Computed values

Compound, Symmetry, Functional, Theoretical electronic band gap [eV]
LuPS4 (lutetium thiophosphate), "P-1, No. 2", hybrid DFT (HSE06), 3.04